Computed values

[r²SCAN+rVV10] Ge(100)-(2×1) with one SH and one H on each dimer, all SH on the same side of the dimer row, etch step (*Ge)2(*GeH)Ge(SH) + HF(g) + HF(g) → (*Ge)2(*GeH)GeF + HF(g) + H2S(g) (HF replacing SH, with a second HF as the proton's relay), Ge site with initial Ge–S 2.26 Å and Ge–Ge 2.45/2.46/2.50 Å, 1.28 nm² cell: ZPVE correction to the activation barrier from the adsorbed state = -0.03 eV, ΔZPE for co-adsorbing both reactant molecules prior to reaction = 0.13 eV
[r2SCAN] a-GaZnO (Ga:Zn = 1:5), O atom (neighbours Zn at 2.00 Å (which has 4 O), Zn at 2.01 Å (4 O), Zn at 2.05 Å (4 O), Zn at 2.06 Å (4 O); 2.86 Å from the defect) at an O vacancy (charge +2; the missing O was bonded to 1 Ga and 3 Zn; nearest metals Zn at 2.2 Å, Zn at 2.4 Å, Zn at 2.8 Å, Ga at 2.9 Å and Ga at 3.1 Å) (remark: not checked against measurements; a learned potential made the glass; includes a lasting rearrangement of the glass; without the cell's charged background, about 0.2 eV higher per unit of positive charge; with the core hole its sign may differ): initial-state chemical shift of the O 1s binding energy from its mean in the defect-free film = 0.30 eV, initial-state O 1s core-level binding energy shift relative to the same atom in the defect-free structure = 0.67 eV
[harmonic transition-state theory on optB88-vdW//rev-vdW-DF2] reaction SiO* → O* + Si* on Si-terminated Mo3Si(110) precovered with 11.8 O per nm², periodic surface cell of 1.35 square nanometres (remark: the same calculation in rev-vdW-DF2 missed its lab check on clean surfaces' barriers; the surface itself rearranges; the layer rearranges into a higher form than its reference, and a lower one may exist; the layer has a lower arrangement that the search missed; the barrier may be too high, as the path starts above the reactants' lowest state; the saddle has no imaginary mode on a rigid slab): log10 of the forward rate constant in s⁻¹ at 200 °C = -2.3, log10 of the forward rate constant in s⁻¹ at 300 °C = 0.4, log10 of the forward rate constant in s⁻¹ at 400 °C = 2.2
[r²SCAN+rVV10] rearranged fluorinated (0001) surface of hexagonal La2O3, with F, after uptake of 0.8 HF per nm², in-plane supercell area: 1.20 nm2 (remark: a rebuilt layer, which a real surface needn't reach): average net charge from Bader analysis per added F atom coordinated by 4 La and located over 0.6 Å lower than at least one of them = -0.81 e, mean length of the bonds from added F to its La neighbours (4 bonded, one or more over 0.6 Å higher than the F) = 2.562 Å
[rev-vdW-DF2 with HSE06 band edges] zinc-blende BN, K in an interstitial position, atoms exchanged with reservoirs of the pure elements (remark: a lower state may be missing; not converged with the cell's size; not checked against measurements): defect formation energy at mid-gap = 22.30 eV, q minimizing the formation energy E_f(q) at E_F = E_g/2 above the VBM = 1 e
[RPBE//rev-vdW-DF2] adsorbed I on Si-precovered (15.3 nm⁻²) Ni-terminated δ-Ni2Si(100) (cell axes ordered b < a < c), periodic surface cell of 1.05 square nanometres (remark: the same calculation in rev-vdW-DF2 missed its lab check on clean surfaces): adsorption energy ΔE_ads (exothermic negative) = -1.99 eV, coverage-induced change in adsorption energy from the clean surface (positive if weaker) = 0.55 eV
[HSE06] hydrogen at an interstitial site near the junction of monoclinic-phase ZrO2(001) and amorphous SiO2, 0.7 Å inside a-SiO2 from interface 1, coordinated by 1 O (q = +1) or 1 Si (q = -1) (remark: one site in one model): total spin magnetization in charge state 0 = 1 μB, q_IAO(H), charge state 0 = 0.03 e, largest Hirshfeld-projected spin on any one atom, an H atom, charge state 0 = 0.66 μB
[r²SCAN+rVV10] reconstructed bare β-Si3N4(0001) after substitution of Br for N (2.7 N sites per nm², 3 Br per site), in-plane supercell area: 1.50 nm2 (remark: a rebuilt layer, which a real surface needn't reach): mean QTAIM (Bader) atomic charge in the starting surface, surface Si subsequently bonded to 1 added Br = 3.10 e, avg. Bader partial charge, surface Si carrying 1 added Br, after modification = 3.10 e, ⟨d(Si–N)⟩ of the intact back bonds before modification for surface Si bonded to 1 of the added Br atoms = 1.772 Å, ⟨d(Si–N)⟩ of the intact back bonds after modification for surface Si bonded to 1 of the added Br atoms = 1.720 Å
[r2SCAN] Si/C co-doped Al0.75Sc0.25N (4.17% Si on metal sites, 4.17% C on anion sites) constrained to the flat-layered hexagonal geometry, no applied stress, one SQS realization with cell contents Al34Sc12Si2C2N46 (remark: not checked against measurements): cell length a = 3.391 Å, lattice constant c = 4.276 Å
[HSE06] HfZrO4 (Cmmm), Mn on Zr's site (remark: this method missed its lab check on levels): ZPL position for hole capture by a center of charge -2 = 2.70 eV, lattice relaxation energy for hole capture by the -2 charge state = 1.48 eV, mean energy of the phonons coupled to hole capture by a centre of charge -2 = 62 meV, S (Huang–Rhys, lower bound) for h⁺ capture at q = -2 = 23.8, classical energy barrier for hole capture by multiphonon emission at charge -2 = 0.25 eV, E_em (radiative h⁺ capture, initial charge -2) = 1.22 eV
[transition-state theory on r²SCAN+rVV10] Si40C44H60 model of a-SiC:H at 42 at% H, reaction Si-C + HCl → Si-Cl + H-C of one molecule with one Si-C bond, scission of one typical 1.95 Å bond, first shell of attacked Si: 1 H + 3 C, of departing C: 4 Si, Si–C–Si angles involving this bond 108°, 109° and 110° (remark: not checked against measurements; the glass is a bond-switching model; may be several orders of magnitude too high; the highest of 2 saddles; a higher saddle may lie on the way; no tunnelling or back reaction): decadic logarithm of the rate coefficient in s⁻¹ for a molecule in the site neighbouring the bond at 25 °C = -23.8, log10 per-bond rate (s⁻¹, equilibrated with 1 bar of gas, 25 °C) = -44.0
[PBEsol on rescaled r²SCAN geometries] WSi2 (#139), free-standing (110) nanofilm (thickness 1.14 nm), slab of 5 atomic layers, ordered O adlayer (5.6 atoms/nm²) on the top surface, 300 K, transport along [1-10] (remark: not checked against measurements): Sharvin conductance per unit width with E_F shifted by -0.2 eV = 5.96 G₀/nm, Sharvin conductance per unit width with E_F shifted by -0.1 eV = 6.02 G₀/nm, Sharvin conductance per unit width with E_F shifted by +0.1 eV = 5.45 G₀/nm, Sharvin conductance per unit width with E_F shifted by +0.2 eV = 5.01 G₀/nm
[HSE06] AlN, S-on-N substitution paired with a Ca-on-Al substitution, most stable geometry for each charge state (remark: not checked against measurements): P_min (q = 0), lowest principal value of the elastic dipole tensor P_ij (P > 0 for expansion) = 24.8 eV, intermediate principal elastic dipole component, charge 0 (sign convention: positive = expansive) = 35.8 eV, largest eigenvalue of the defect force-dipole tensor at charge 0 (positive when the defect expands the lattice) = 35.8 eV
[PBEsol on HSE06 geometries] SiO2/GaN(1-100) stack, Ga dangling bond (backed by three N) (charge 0; spin moment 1 μB; 0.7 Å into the GaN from the interface; nearest its centre are Ga at 0.0 Å, N at 2.0 Å and N at 2.0 Å) in a stack (remark: atoms' shifts narrowly missed their lab check; one small model of the interface): defect-induced initial-state ΔE_B(Ga 2p) for one atom at a distance of 0.0 Å from the defect center = 0.19 eV, defect-induced N 1s core-level binding energy shift (initial-state approximation, mean of 2 atoms at 2.0 Å from the defect centre, lower-valued of 2 groups there) = 0.01 eV, defect-induced initial-state N 1s binding-energy shift for one atom 2.0 Å from the defect center (higher-valued of 2 site types at that distance) = 0.14 eV, defect-induced initial-state ΔE_B(O 1s) for one atom at a distance of 3.0 Å from the defect center = 0.18 eV, defect-induced initial-state ΔE_B(Si 2p) for one atom at a distance of 3.0 Å from the defect center = 0.05 eV, mean initial-state Ga 2p core-level shift (CLS) in binding energy due to the defect for 6 atoms at 3.2 Å from its centre = 0.01 eV
[r2SCAN] BAs (#216), constant hydrostatic P = −2 GPa, tension ∥ [100], other σ_ij relaxed, σ and ε referenced to the state under P alone: strain enthalpy at 1% tensile strain = 1.1 meV per atom, strain enthalpy at 2.5% tensile strain = 6.9 meV per atom, strain enthalpy at 5% tensile strain = 27.5 meV per atom, strain enthalpy at 7.5% tensile strain = 61.1 meV per atom, strain enthalpy at 10% tensile strain = 107.1 meV per atom, strain enthalpy at 12.5% tensile strain = 164.6 meV per atom
[HSE06-D3(BJ)//r²SCAN+rVV10] amorphous HfO2 film surface carrying 6.7 fluorine atoms per nm², ligand transfer F* + Ga(CH3)3 → CH3* + GaF(CH3)2, which hands CH3 to a top Hf atom (originally bonded to 5 F and 1 O), in-plane supercell area: 1.19 nm2 (remark: not checked against measurements; one patch of a glass that a learned potential made; the surface is metastable, as it has a lower form): pre-reaction adsorption energy, negative for a bound state = -1.06 eV, ΔE_rxn (separated reactants → separated products) = 0.92 eV, energy of the adsorbed products relative to the separated reactants, before desorption = -0.65 eV, desorption energy of the gaseous reaction product = 1.57 eV
[r2SCAN] IrO2 (#136), Ta impurity, chemical potentials bounded by the elemental phases or spontaneous vacancy formation, competing compounds not considered (remark: this method missed its lab check; this route is in doubt): Q (V_Ir mechanism, equilibrium, Ir-rich, from the most stable site) = 8.38 eV, Q (V_Ir mechanism, equilibrium, O-rich, from the most stable site) = 5.52 eV
[ωB97M-V//r²SCAN+rVV10] NH2 adsorbed on bare GaP(110), coverage 0.80 per nm², intact (remark: the same calculation in r2SCAN+rVV10 missed its lab check): adsorbate binding energy E_b (more negative = stronger binding) = -1.64 eV
[HSE06] Si, W at a substitutional site, charge -1, spin 1/2, about D2d symmetry, nucleus: Si with 4 Si at 2.35 to 2.36 Å, 5.95 Å from the atom with the most spin, mean of 4 alike (remark: the isotropic part lacks core polarization): ²⁹Si isotropic hf coupling (A_xx + A_yy + A_zz)/3 = -2.17 MHz, b(²⁹Si) (A∥ = a + 2b) = -0.41 MHz
[LC-ωPBE-D3(BJ)/SMD//B3LYP-D4] the aqueous oxidation of the Si-Si bond of Si(SiH3)F2-SiH3 (a cluster model of silicon) by H2O2, 2 further explicit waters, etchant at 1 mol/L, multistep oxidation (remark: this method missed its lab check; in ωB97M-V/SMD it lies below a neighboring minimum, so is no barrier from that side): ΔG‡(TS1) vs. separated reactants (Si–O formation + H transfer, 25 °C) = 38.1 kJ/mol
[rev-vdW-DF2] Ti(N(CH3)2)2Cl2 adsorbed on Al-terminated Al3Ti(110) precovered with 17.9 Ti per nm², periodic surface cell of 1.4 square nanometres (remark: the surface itself rearranges; the program warned about an electronic state; the layer rearranges into a lower form than its reference; it may split as it lands): adsorption-induced work function shift Δφ = -0.34 eV, highest unscaled harmonic adsorbate frequency ω_max = 2970 cm^-1
[r²SCAN+rVV10] clean Mo(110) surface, band of the rock of CH3 bonded to N (the 3rd highest in wavenumber of 4 such; one mode per cell) at the reacting site before the step NMe2* + H* → HNMe2 (earlier: HNMe2 dissociates at a bond to H), slab model with a cell area of 1.1 nm² (remark: such values missed their lab check in r2SCAN+rVV10): harmonic vibrational frequency = 1071 cm^-1, harmonic freq. (deuterated, H → D) = 825 cm^-1
[HSE06] GaN, Ga vacancy paired with a Zn-on-Ga substitution, charge -1, spin 3/2, about C1 symmetry, nucleus: N with 2 Ga at 1.90 Å and 1 Zn at 1.97 Å, with the most spin: nitrogen-14 hyperfine interaction tensor eigenvalue closest to zero = -0.70 MHz, intermediate-magnitude principal value of the ¹⁴N hyperfine tensor = -0.80 MHz, A(¹⁴N) principal value (largest in magnitude) = 37.0 MHz, core spin-polarisation contribution to the ¹⁴N Fermi contact term = -13.0 MHz
[r2SCAN] a-InZnO (In:Zn = 2:1), Zn atom (bonded to 4 O; 3.68 Å from the defect) at two interstitial H from a split H2 (charge 0; as one H on metal and a hydroxyl; the metals nearest to either H are Zn at 1.8 Å, In at 2.0 Å, Zn at 2.5 Å, In at 2.6 Å and In at 2.6 Å) (remark: not checked against measurements; a learned potential made the glass; with the core hole its sign may differ): initial-state chemical shift of the Zn 1s binding energy from its mean in the defect-free film = 0.07 eV, initial-state Zn 1s core-level binding energy shift relative to the same atom in the defect-free structure = 0.23 eV
[HSE06 (partly with r²SCAN force constants) + T-matrix and Boltzmann transport] ZnSe, F-on-Se substitution, q = +1, F relaxed off-site, no electron–phonon scattering, defect density 1e20 cm⁻³ (remark: the same calculation in r2SCAN missed its lab check on dopants that give free carriers): mode-averaged phonon scattering rate at 0.5 THz due solely to defect-induced mass disorder = 0.015 ns⁻¹, mode-averaged phonon scattering rate at 1 THz due solely to defect-induced mass disorder = 0.26 ns⁻¹, mode-averaged phonon scattering rate at 1.5 THz due solely to defect-induced mass disorder = 1.5 ns⁻¹, mode-averaged phonon scattering rate at 2 THz due solely to defect-induced mass disorder = 6.9 ns⁻¹, mode-averaged phonon scattering rate at 3 THz due solely to defect-induced mass disorder = 21 ns⁻¹
[HSE06] corundum (Al2O3), Te-on-O substitution, most stable geometry for each charge state (remark: not checked against measurements): P_min (q = 0), lowest principal value of the elastic dipole tensor P_ij (P > 0 for expansion) = 32.9 eV, intermediate principal elastic dipole component, charge 0 (sign convention: positive = expansive) = 46.4 eV, largest eigenvalue of the defect force-dipole tensor at charge 0 (positive when the defect expands the lattice) = 56.7 eV
[r²SCAN+rVV10] 2 × 1 H-covered (001) surface of cubic 3C-SiC, reaction SiH3(g) + H* → SiH4(g) (abstraction by a radical) at a surface Si atom, 1.52 nm² simulation cell (remark: this method missed its lab check on barriers; a barrierless path may exist): activation energy from the adsorbed state = 0.19 eV, ΔE_TS with reactants at infinite separation as reference = -0.05 eV, ΔE‡_rev (adsorbed products) = 0.33 eV, energetic span δE, max(E_j − E_i) with state j after state i, desorption included = 0.19 eV
[r2SCAN] amorphous In-Zn oxide (In:Zn = 5:1), In atom (bonded to 6 O; 3.64 Å from the defect) at an O vacancy holding two H (charge +2; as one H on metal and a hydroxyl; the missing O was bonded to 2 In and 1 Zn; nearest metals Zn at 1.9 Å, In at 2.3 Å, In at 2.5 Å, Zn at 2.7 Å and In at 3.4 Å) (remark: not checked against measurements; a learned potential made the glass; without the cell's charged background, about 0.2 eV higher per unit of positive charge; with the core hole its sign may differ): initial-state chemical shift of the In 1s binding energy from its mean in the defect-free film = 0.04 eV, initial-state In 1s core-level binding energy shift relative to the same atom in the defect-free structure = 0.15 eV
[HSE06] an Al vacancy near the interface of pseudomorphic Al0.25Ga0.75N on GaN(0001), 1.6 Å into the Al0.25Ga0.75N from interface 1, the Ga face, (0001), of GaN against Al0.25Ga0.75N, at a site bonded to 4 N (remark: one site in one model; the defect moves or rebonds away from this site; this method missed its lab check): (+4/+3) charge transition level above the VBM of GaN = 0.03 eV, energy from the +4/+3 defect transition level up to the GaN CBM = 3.18 eV, (+4/+3) charge transition level above the VBM of Al0.25Ga0.75N = 0.23 eV, energy from the +4/+3 defect transition level up to the Al0.25Ga0.75N CBM = 3.48 eV, (+3/0) charge transition level above the VBM of GaN = 0.89 eV, energy from the +3/0 defect transition level up to the GaN CBM = 2.32 eV
[B3LYP-D4/C-PCM] intermediate in the aqueous cleavage of the Si-H bond of SiH(SiH3)2-H (a cluster model of silicon) by F⁻, 6 further explicit waters, etchant at 1 mol/L, associative path; at this point: adduct: silicon–hydrogen separation along the bond to the leaving group = 1.492 Å, Si–F bond distance (new bond) = 1.976 Å, bond angle between the newly attached and departing groups = 84 degrees
[r²SCAN+rVV10] one Mg adatom on defective free-standing monolayer 1T-PtSe2 (one Pt vacancy), at the transition state for crossing the sheet: atom height above the monolayer mid-plane = 2.67 Å, net Bader charge of Mg = 1.39 e, minimum Mg–Se distance = 2.53 Å, deformation energy of the sheet = 0.43 eV
[harmonic transition-state theory on RPBE//rev-vdW-DF2] formation of RuCl(CO)3* and CH3CH(CH2)CH3* from Ru(CH3CH(CH2)CH3)Cl(CO)3* on RuAl(110) terminated by both Al and Ru atoms (remark: only an estimate, as no saddle converged): log10 of the reverse rate constant in s⁻¹ at 300 °C, per site at unit coverages = -4.6